First-principles data

With PBEsol, we obtain for rhombohedral NaInO$_2$ (R-3m, No. 166) (in the AgInO$_2$ lattice) a lowest optical phonon at the zone centre (negative if imaginary) of -138.9 cm⁻¹.

With r2SCAN, we obtain for trigonal InBNP (P3m1, No. 156) a lowest optical phonon at the zone centre (negative if imaginary) of 134.7 cm⁻¹.

With PBE, we obtain for cubic MgHfO$_3$ (Pm-3m, No. 221) a lowest optical phonon at the zone centre (negative if imaginary) of -249.2 cm⁻¹ and a birefringence (extraordinary less ordinary index) of 0.000.

With LDA, we obtain for rhombohedral Al$_2$NP (R3m, No. 160) (-3% (0001) biaxial strain) a lowest optical phonon at the zone centre (negative if imaginary) of 144.9 cm⁻¹.

Calculations on rhombohedral ZnCdSSe (R3m, No. 160) with PBEsol yield a lowest optical phonon at the zone centre (negative if imaginary) of 46.28 cm⁻¹.

Calculations on hexagonal ordered GaTe$_{0.5}$Se$_{0.5}$ (P-6m2, No. 187) (under 3 GPa pressure) with PET-MAD-S 1.6+D3(BJ) (machine-learned potential) yield a lowest optical phonon at the zone centre (negative if imaginary) of 29.52 cm⁻¹.

Calculations on L1₀-ordered AuAg with PBE yield a lowest optical phonon at the zone centre (negative if imaginary) of 89.64 cm⁻¹.

With MACE-MPA-0 (machine-learned potential), we obtain for Pb2HfRuO6 (Fm-3m) a lowest optical phonon at the zone centre (negative if imaginary) of -110.8 cm⁻¹.

With PBE, we obtain for ZnO (uniaxial strain ε = -1% along [0001]) a lowest optical phonon at the zone centre (negative if imaginary) of 91.65 cm⁻¹.

With PET-OMAD-S (machine-learned potential), we obtain for trigonal AuCu$_2$I$_3$ (P3m1, No. 156) a lowest optical phonon at the zone centre (negative if imaginary) of 14.73 cm⁻¹.

With PBE+D3(BJ), we obtain for rhombohedral Sb$_2$Se$_2$Te (R-3m, No. 166) (+1% (0001) biaxial strain) a lowest optical phonon at the zone centre (negative if imaginary) of 58.06 cm⁻¹.

Calculations on 1T-HfSe2 (P-3m1) (+3% biaxial strain in the (0001) plane, other dimensions held) with PBE+rVV10L yield a lowest optical phonon at the zone centre (negative if imaginary) of 88.49 cm⁻¹.

With PBEsol, we obtain for orthorhombic BC$_2$N (P222$_1$, No. 17) (-0.8% (010) biaxial strain) a lowest optical phonon at the zone centre (negative if imaginary) of 690.2 cm⁻¹ and a mean electronic relative permittivity of 5.647.

Calculations on rhombohedral InGaSeTe (R3m, No. 160) (-1.2% (0001) biaxial strain) with PET-OMat-S+D3(BJ) (machine-learned potential) yield a lowest optical phonon at the zone centre (negative if imaginary) of 36.48 cm⁻¹.

With MACE-MPA-0 (machine-learned potential), we obtain for tetragonal Cu$_2$Mn$_2$AsSb (P4mm, No. 99) (remark: not the ground state) a lowest optical phonon at the zone centre (negative if imaginary) of 38.00 cm⁻¹.

Calculations on orthorhombic Co$_3$Zn$_3$As$_2$ (Pmm2, No. 25) with MACE-MPA-0 (machine-learned potential) yield a lowest optical phonon at the zone centre (negative if imaginary) of 16.41 cm⁻¹.